CCSD(T)//ωB97X-D3(BJ) predicts that dissociative electron attachment to gas-phase Ge(O)H2 yielding Ge(O)H⁻ + H (remark: not checked against measurements) has a 0 K thermochemical limit for the reaction of 0.77 eV.
PBE0-D3(BJ)//ωB97X-D3(BJ) predicts that the gas-phase electron-impact dissociative ionization SnHBr2 + e⁻ → Br⁺ + SnHBr + 2e⁻ (remark: not checked against measurements) has a 0 K thermochemical limit for the reaction of 13.79 eV.
B2GP-PLYP-D3(BJ)//ωB97X-D3(BJ) gives electron-attachment-induced NSi2H6 loss from gas-phase ZrCl3(NSi2H6) giving ZrCl3⁻ (remark: not checked against measurements; a ground state's spin is unsure; spin-contaminated) a 0 K thermochemical limit for the reaction of 3.57 eV.
r2SCAN-D4//ωB97X-D3(BJ) gives the gas-phase ion-pair formation e⁻ + YI2(OH) → YI2⁺ + OH⁻ + e⁻ (remark: not checked against measurements) a 0 K thermochemical limit for the reaction of 10.31 eV.
CCSD(T)//ωB97X-D3(BJ) gives the electron-impact fragmentation of SiHFI gas into the cation SiFI⁺ and the atomic anion H⁻ (remark: not checked against measurements) a 0 K thermochemical limit for the reaction of 10.65 eV.
CCSD(T)//ωB97X-D3(BJ) predicts that the gas-phase dissociative ionization e⁻ + SiH3OO → SiH3O⁺ (rearranged) + O + 2 e⁻ (parent molecule: silylperoxyl radical) (remark: not checked against measurements) has a 0 K thermochemical limit for the reaction of 8.74 eV.
r2SCAN-D4//ωB97X-D3(BJ) predicts that the gas-phase dissociative ionization e⁻ + MoCl(NCMe)2 → MoCl(NCMe) + MeCN⁺ + 2 e⁻ (NCMe: acetonitrile) (remark: not checked against measurements; a ground state's spin is unsure) has a 0 K thermochemical limit for the reaction of 12.01 eV.
CCSD(T)//ωB97X-D3(BJ) gives the gas-phase electron-impact dissociative ionization In(AsH3) + e⁻ → AsH3⁺ + In + 2e⁻ (remark: not checked against measurements) a 0 K thermochemical limit for the reaction of 9.67 eV.
PBE0-D3(BJ)//ωB97X-D3(BJ) predicts that the gas-phase dissociative electron attachment e⁻ + Rh(iPr-amd)(CO)2 → Rh(CO)2 + iPr-amd⁻ (iPr-amd: N,N'-diisopropylacetamidinato) (remark: not checked against measurements) has a 0 K thermochemical limit for the reaction of 2.11 eV.
CCSD(T)//ωB97X-D3(BJ) predicts that the electron-impact fragmentation of TaF3Cl2 gas into the cation TaF2Cl2⁺ and the atomic anion F⁻ (remark: not checked against measurements) has a 0 K thermochemical limit for the reaction of 9.76 eV.
CCSD(T)//ωB97X-D3(BJ) predicts that the gas-phase dissociative ionization e⁻ + GaMe(SiMe3) → Ga(SiMe3) + CH3⁺ + 2 e⁻ (remark: not checked against measurements) has a 0 K thermochemical limit for the reaction of 11.58 eV.
CCSD(T)//ωB97X-D3(BJ) predicts that I-atom loss on electron ionization of gaseous SbI2 (products: SbI⁺ + I + 2 e⁻) (remark: not checked against measurements) has a 0 K thermochemical limit for the reaction of 9.89 eV.